r2SCAN predicts that lithium lead triiodide in P-3 has a magnetization M of 0.0 Bohr magnetons per atom.

r2SCAN gives the (100) BaB4Se7 surface in Pmn2_1 a surface energy σ of 0.5 J/m^2.

r2SCAN+U predicts that Gd3CuO6 in P-1 has a calculated minimum direct band gap of 1.20 eV and a calculated electronic band gap Eg with SOC included of 0.87 eV.

r2SCAN predicts that La2MgO2Se2 in Ibam has a formation energy per atom of -2.8 eV per atom.

r2SCAN gives the dilute limit of Co doping in Ta5NbC6 in C2/m a cobalt heat of solution of 1.74 eV, an E_sol(Co) at the solubility limit of 1.74 eV and a change in supercell volume due to one Co atom of -2.2 Å³.

r2SCAN predicts that the (010) AgZnInS3 surface in Cm has a surface energy σ of 0.4 J/m^2.

r2SCAN gives ZrNb7 in R-3m a density of 8.29 g/cm³, an energy relative to competing phases of 46 meV per atom, an E_coh of 6.29 eV per atom and an electronic density of states at the Fermi level N(EF) of 1.56 per eV per atom.

r2SCAN gives the (100) Hf15ReO32 surface in P1 (remark: perhaps lowered by a distortion) a surface energy σ of 1.9 J/m^2.

r2SCAN predicts that the (201) Li2In2SiSe6 surface in Cc has a surface energy σ of 0.4 J/m^2.

r2SCAN gives Ta8Rh in I4/mmm a magnetization M of 0.0 Bohr magnetons per atom.

r2SCAN gives mullite-type Bi2Fe4O9 a density of 6.41 g/cm³, an energy relative to competing phases of -1 meV per atom and an E_coh of 4.81 eV per atom. In the lab, Bi2Fe4O9 (Pbam) shows a density of 6530 kg/m³.

r2SCAN predicts that the (110) surface of Zr6ZnGa in Pm-3 has a surface energy σ of 2.0 J/m^2.